First-principles data

Within r²SCAN, Ba2PdPt4Sb3 (P-4m2, no. 115) is found to have a magnitude of the Pd quadrupole coupling constant of 38.9 MHz and a Pd NQR frequency ν_NQR (highest line) of 11.7 MHz.
Within r²SCAN, HfNiScSi2 (C2/m, no. 12) is found to have a magnitude of the Hf quadrupole coupling constant of 976 MHz, a Hf NQR frequency ν_NQR (highest line) of 203 MHz, a nickel electric field gradient (Vzz) of 2.27 ×10²¹ V/m², an electric field gradient asymmetry η at the nickel nucleus of 0.90, a magnitude of the Ni quadrupole coupling constant of 8.90 MHz and a Ni NQR frequency ν_NQR (highest line) of 5.01 MHz.
Within r²SCAN, Ga2InPt9 (P4/mmm, no. 123) is found to have a magnitude of the Ga quadrupole coupling constant of 1.77 MHz and a Ga NQR frequency ν_NQR (highest line) of 0.887 MHz.
dibarium nitride (P-3m1, no. 164) was studied in r2SCAN+rVV10, where its magnitude of the N quadrupole coupling constant equals 0.178 MHz and its N NQR frequency ν_NQR (highest line) equals 0.133 MHz.
PbSe4Tl2Zr (C2/c, no. 15) was studied in r2SCAN+rVV10, where its magnitude of the Zr quadrupole coupling constant equals 2.76 MHz and its Zr NQR frequency ν_NQR (highest line) equals 0.758 MHz.
CaCo(SeO4)2 (R-3) was studied in r2SCAN+U, where its magnitude of the Co quadrupole coupling constant equals 95.8 MHz, its Co NQR frequency ν_NQR (highest line) equals 20.5 MHz, its selenium electric field gradient (Vzz) equals -1.41 ×10²¹ V/m² and its electric field gradient asymmetry η at the selenium nucleus equals 0.00.
BaSr2Zn4 (Immm, no. 71) was studied in r²SCAN, where its magnitude of the Sr quadrupole coupling constant equals 11.9 MHz and its Sr NQR frequency ν_NQR (highest line) equals 1.99 MHz.
HISeSr (P6_3mc, no. 186) was studied in r2SCAN+rVV10, where its magnitude of the I quadrupole coupling constant equals 40.7 MHz and its I NQR frequency ν_NQR (highest line) equals 12.2 MHz.
BaN3Ni (C2/m, no. 12) was studied in r²SCAN, where its magnitude of the Ni quadrupole coupling constant equals 26.5 MHz and its Ni NQR frequency ν_NQR (highest line) equals 13.7 MHz.
NiO6TiY2 (R3, no. 146) was studied in r2SCAN+U, where its magnitude of the Ti quadrupole coupling constant equals 7.10 MHz and its Ti NQR frequency ν_NQR (highest line) equals 1.52 MHz.
Within r2SCAN+U, CaO6Sc2V (P1, no. 1) is found to have a magnitude of the V quadrupole coupling constant of 8.42 MHz and a V NQR frequency ν_NQR (highest line) of 1.80 MHz.
Within r2SCAN+rVV10, C24H38Br2NiO2P2 (P-1) is found to have a magnitude of the Br quadrupole coupling constant of 301 MHz and a Br NQR frequency ν_NQR (highest line) of 152 MHz.